Computed values

the zirconium tin nitride Zr5SnN8 (space group F-43m, No. 216) was studied in DD-PBE0, where its calculated band gap equals 1.85 eV.

Within PBEsol, NiSiP2 (space group P-4m2, No. 115) (under biaxial strain of -0.5% in the (001) plane) is found to have a calculated band gap of 0.00 eV.

Within HSE06, UPtGa (space group P-62m) is found to have a calculated band gap of 0.00 eV. In experiments on it, the band gap is 0 eV (ZrNiAl type, a metal, no gap).

Within r2SCAN, the cobalt palladium boride CoPdB2 (space group P21/c, No. 14) (+2% strain applied along the [010] axis) is found to have a calculated band gap of 0.00 eV.

Within HSE12s, C3H7NO2Te (space group P212121, No. 19) is found to have a calculated band gap of 4.46 eV.

calcium nickel nitride (space group P4/mmm, No. 123) (+1.6% strain applied along the [001] axis) was studied in mTASK, where its calculated band gap equals 0.00 eV.

Within CAM-B3LYP, calcium astatide (space group P-3m1, No. 164) is found to have a calculated band gap of 6.57 eV.

Within rVV10, C2H16B9N (space group P21, No. 4) is found to have a calculated band gap of 3.51 eV.